compound  symmetry  case  method  remark  result
polar Pca2₁ phase of HfO2 with 6.25 cat.% Y and 6.25 cat.% Nb  -  zero stress, single Hf28Y2Nb2O64 SQS, single domain, axis 1 ∥ long axis, axis 3 ∥ P (fluorite reference)  LDA  not checked against measurements  piezoelectric constant e33 -1.51 C/m²; piezoelectric constant e31 -1.34 C/m²; piezoelectric constant e32 -1.39 C/m²; piezoelectric constant e15 -0.16 C/m²; piezoelectric constant e24 0.76 C/m²
reaction Ru(acac)(CO)* → Ru(acac)* + CO* on Al-terminated RuAl(100)  -  acac: acetylacetonate  r²SCAN+rVV10//rev-vdW-DF2  the same calculation in rev-vdW-DF2 missed its lab check; the saddle has no imaginary mode on a rigid slab; the barrier may be too low, as DFT didn't follow the whole path  activation barrier from the adsorbed reactant 2.52 eV
clean (0001) surface of ruthenium  -  dichlorobis(cyclopentadienyl)hafnium adsorbed on a full inhibitor layer of butanethiol (bound by BuSH → C4H9S* + ½ H2; 5.7 per nm²), less one molecule per cell,, slab cell with a surface area of 1.57 nm²  r²SCAN+rVV10  -  shortest distance from the molecule's Cl to an inhibitor's H 2.94 Å; height of the precursor's Hf above the undisturbed layer's top heavy atom 2.2 Å; net Bader charge of the adsorbed molecule -0.01 e
β-Si3N4  P63/m  P on Si's site next to interstitial H, charge -1, spin 1/2, about C1 symmetry, nucleus: Si with 4 N at 1.73 to 1.75 Å, 2.91 Å from the atom with the most spin  r²SCAN on HSE06 geometries  this charge is never the stable one  net spin on the atom (in its Voronoi cell) 0.016 electrons
zinc-blende ZnS  F-43m  Cl on S's site, in its lowest form at each charge  HSE  not checked against measurements  change in formation energy at a hydrostatic volume change of -1.5% (charge +1, Fermi level at the valence band top) 62 meV; change in formation energy at a hydrostatic volume change of +1.5% (charge +1, Fermi level at the valence band top) -62 meV; change in formation energy at -2% biaxial strain in the (001) plane (charge +1, Fermi level at the valence band top) 118 meV; change in formation energy at +2% biaxial strain in the (001) plane (charge +1, Fermi level at the valence band top) 20 meV; change in formation energy at -1% strain under uniaxial stress along [110] (charge +1, Fermi level at the valence band top) 58 meV; change in formation energy at +1% strain under uniaxial stress along [110] (charge +1, Fermi level at the valence band top) 7 meV
tetragonal P42/nmc HfO2 with Gd and Ta substituting 12.5% and 12.5% of the cations, respectively  -  stress-free, Hf24Gd4Ta4O64 SQS supercell, one configuration  r²SCAN  not checked against measurements; the tetragonal cell is distorted, and is tetragonal only on average  mean optical permittivity 4.71
SiFI₃* → SiFI₂* + I* on the Si-terminated tetragonal MoSi₂(112) surface  -  -  harmonic transition-state theory on optB88-vdW//rev-vdW-DF2  the same calculation in rev-vdW-DF2 missed its lab check on barriers  log10 of the backward rate constant in s⁻¹ (300 °C, per site at unit coverages) 9.3; log10 of the reaction probability per collision from the gas (300 °C) 0.0
Co  P63/mmc  cleavage through a sheet of Zr on Co sites in the (0001) plane, 4.78 Zr per nm² or 1 per 4 primitive cells of the plane, neutral cell, cut between atomic planes 1.98 Å apart  r²SCAN+rVV10 on rescaled PBEsol geometries  not checked against measurements  change in the rigid work of separation per Zr atom (from the pure crystal's) -0.42 eV; peak traction (in rigid separation, estimated at PBEsol's peak opening) 32.0 GPa; relative change in the peak traction (from the pure crystal's, estimated at PBEsol's peak opening) -13.0 %
Sigma 25 (710)[001] symmetric tilt CSL boundary in W (BCC)  -  -  GGA-PBEsol  the same calculation in r2SCAN missed its lab check  grain boundary energy 2.144 J/m²
gas-phase dissociative electron attachment e⁻ + 1,4-C6H4(NH2)2 → C6H7N2⁻ (SMILES [NH]c1ccc(N)cc1) + H  -  parent molecule: 1,4-diaminobenzene  PBE0-D3(BJ)//ωB97X-D3(BJ)  not checked against measurements  thermochemical threshold energy at 0 K 2.47 eV
initially bare amorphous Al2O3, after replacing 7.2 O per nm² by 2 F each  -  1.11 nm² cell  HSE06//r²SCAN+rVV10  a rebuilt layer, which a real surface needn't reach; one patch of a glass that a learned potential made; the slab may be too thin  highest occupied level of the slab's upper half (relative to vacuum) -9.49 eV; lowest unoccupied level of the slab's upper half (relative to vacuum) -3.03 eV
TaC  Fm-3m  interstitial Cl (Cl_i) diffusion, in its stable configuration Cl displaces C and occupies its site, at the highest-energy transition state for 3D diffusion, Cl coordinated by 4 C and 3 Ta  r²SCAN  -  Bader charge of Cl -0.63 e; Bader volume of Cl 11.4 Å³